Computed values

Compound & Space group & System & Method & Wavenumber of the lowest-lying optical phonon at the Brillouin zone centre (negative if imaginary) [cm⁻¹] \\
\hline
orthorhombic Cu2BaGeSe4 & No. 23 & +1.5% isotropic strain within the (001) plane & PET-MAD-S 1.6+D3(BJ) (machine-learned potential) & -25.24 \\
tetragonal Pd4PtNiMg6 & No. 139 & -1.6% uniaxial strain parallel to [001] & r2SCAN meta-GGA & 83.81 \\